Calculated properties

C15 CaRh$_{2}$ was studied in phonons alone in PBEsol, at 300 K, where its electron mean free path λ (300 K) equals 2.1 nm.

Within r2SCAN meta-GGA, Ba3ZrO5 (Pmm2) is found to have a heat of formation of -3.23 eV/atom.

Within DFT (PBE), MgIn$_{2}$ (I4$_{1}$/amd) (wavelength: 633, thickness: 10) is found to have a chroma in the L*a*b* color space of 0.00, a solar absorptance α$_{s}$ (flat surface) of 10 %, a visible light transmittance of a 10 nm thick film of 18 % and a spectral width of the hyperbolic region of 0.00 eV.

SnSeS (P$\bar{3}$m1) was studied in r²SCAN+rVV10, where its magnetization M equals 0.00 μ_B/atom.

KBi2Po2 (R-3m) was studied in r²SCAN+rVV10, where its solar absorptance α$_{s}$ (flat surface) equals 47 %, its plasmonic figure of merit −ε′/ε″ at 350 nm equals 0.39 and its second-largest principal plasma energy ħω_p as a fraction of the largest equals 1.

ScIrGe (P$\bar{6}$2m) was studied in r²SCAN+rVV10, where its cell volume per atom equals 16.3 Å³ per atom.

Within r2SCAN meta-GGA, CaB$_{2}$O$_{3}$F$_{2}$ (C2) is found to have a cell volume per atom of 9.5 Å³ per atom.

Experimentally, TiNi (phase not stated) has a linear thermal expansion coefficient of 10 10⁻⁶/K (near-equiatomic shape-memory alloy). Within PBEsol, fully quasi-harmonic, B33 TiNi (Cmcm) is found to have an average linear CTE at 300 K from full quasi-harmonic PBEsol calculations of 10.6 ppm/°C.

LaPt$_{3}$Al$_{2}$ (P6/mmm) was studied in r2SCAN meta-GGA, where its lowest zone-centre optical mode frequency equals 18 1/cm and its maximum phonon frequency ω$_{max}$ at the Gamma point (no NAC) equals 371 1/cm.

Ga(NH$_{3}$)H$_{3}$ (R3m) was studied in HSE06+D3, where its heat of formation equals -0.17 eV/atom.

Within r2SCAN meta-GGA, K$_{2}$AgNbO$_{4}$ (Amm2) is found to have a mass density of 4.41 g/cm3, an E$_{compound}$ − E$_{competing}$ phases of 27 meV/atom and a cohesive energy per atom of 4.86 eV/atom.

CuPN$_{2}$ (I$\bar{4}$2d) was studied in HSE06 hybrid DFT, where its theoretical band gap equals 3.33 eV.